We ran py-sc-fermi, on r²SCAN+rVV10's energies with HSE06's band edges on K2LiInAs2 in Cmce (remark: perhaps far too low) and found that its log₁₀ of the 300 K free-electron density in electrons per cubic centimeter is 0.60.